DFT results

Formula	Symmetry	Functional	Magnetization M [μB/atom]
Y2Be3Si5	P-3m1	r2SCAN	0.00